Simulation summary

Calculations on Ca₃InO (No. 221) with r2SCAN+rVV10 yield a volume of 22.9 Å³/atom.
With WC, we obtain for GaAl₃P₃N (No. 25) a volume of 17.4 Å³/atom.
With PET-MAD-S 1.6 (machine-learned potential), we obtain for ordered Sc₀.₅Al₀.₅N (No. 115) (4.5 GPa) a volume of 12.1 Å³/atom.
With hybrid DFT (HSE06), we obtain for Cd₄HgZnS₆ (No. 156) a volume of 24.6 Å³/atom.
With BEEF-vdW, we obtain for MoNi₂Ga (No. 123) a volume of 12.9 Å³/atom.
With DFT (r2SCAN), we obtain for Hg₂GeSiSb₄ (No. 82) a volume of 30.9 Å³/atom.
With hybrid DFT (HSE06), we obtain for InTi₃Ag₂ (No. 123) a volume of 17.9 Å³/atom.
With rVV10, we obtain for BiSbS₂Br₂ (No. 2) a volume of 28.2 Å³/atom.
Calculations on YVCu2Te4 (P2/m) with DFT (r2SCAN) yield a volume of 26.6 Å³/atom.
With DFT (r2SCAN), we obtain for Sc₆As₃TeSe₂ (No. 12) a volume of 21.3 Å³/atom.
Calculations on Ba₂Ni₃ (No. 164) with DFT (r2SCAN) yield a volume of 27.8 Å³/atom.
With PET-OMat-S (machine-learned potential), we obtain for MgScAgNi (No. 216) a volume of 17.1 Å³/atom.